Computed values

## W2HfMoS4Se4 in Pm, sheet, 2 layers
PBE+D3(BJ) results
density of states within about 0.2 eV of the Fermi level: 0.383 states/eV per atom

## CoAl in R-3m, (10-10) surface, 5.4 Å film
PBEsol results
mean distance to the nearest neighbour: 2.377 Å
distance between the film's outermost nuclei: 4.670 Å
shortest distance between two atoms: 2.327 Å